DFT results

| Compound | Symmetry | Method | Bulk modulus K [GPa] |
|---|---|---|---|
| ZrTaBC | Cmcm | r²SCAN | 257 |
| Pb2CdS3 | #11 | r²SCAN+rVV10 | 66 |
| TiVInC | #186 | r²SCAN | 141 |
| Mn2BeSi3 | I41md | r²SCAN | 221 |
| YNb2Pd9 | I4/mmm | r²SCAN | 178 |
| MnCrHfO7 | #148 | r²SCAN+U+rVV10 | 57 |
| Os4AlSi3 | #229 | r²SCAN | 306 |
| BaCaFe2O5 | #123 | r²SCAN+U | 138 |
| LiRe2Al5 | #123 | r²SCAN | 140 |
| Bi2CuHf4S11Cl | #11 | PBEsol | 24 |
| TmTi31C32 | Cm | r²SCAN | 238 |
| CaLa3Hf2Ru2O12 | #1 | r²SCAN | 181 |